* AgCs2I6La (space group P-3m1): r2SCAN+D4 electron effective mass 0.83 m_e
* O4SbSc (space group P2/c): vdW-DF3-opt1 electron effective mass 0.50 m_e
* Sr3HgF8 (space group Pm-3m): r²SCAN electron effective mass 0.69 m_e
* PbS2Zn (space group Pmn2_1): LDA (remark: doubtful: the gap is so narrow that the bands may be inverted) electron effective mass 0.25 m_e
* CuKO (space group Cmcm): GGA-PBEsol (remark: doubtful) electron effective mass 1.16 m_e
* Sr2ScNbO6 (space group Fm-3m): LDA electron effective mass 0.57 m_e
* Br6SrTi (space group R-3m): rev-vdW-DF2 electron effective mass 1.88 m_e
* Ge3N4O2Ti (space group P1): r²SCAN (remark: doubtful) electron effective mass 3.70 m_e
* Li2ZnBr2Cl2 (space group Cmm2): r²SCAN electron effective mass 0.41 m_e
* HgPb7Te8 (space group Pmmm): r²SCAN (remark: doubtful: the gap is so narrow that the bands may be inverted) electron effective mass 0.22 m_e
* PbHgTeSe (space group Cm): r²SCAN electron effective mass 0.51 m_e
* CsH2PdRb (space group R3m): N12 electron effective mass 0.81 m_e
* NaCu3O2 (space group P2): HSE electron effective mass 1.11 m_e
* BCd2Cl2O3Rb (space group R32): r2SCAN+D4 electron effective mass 0.53 m_e
* AuBa2LiO4 (space group P4/mmm): HSE electron effective mass 0.38 m_e
* CaCl4Ge (space group C2/m): r2SCAN+rVV10 electron effective mass 0.67 m_e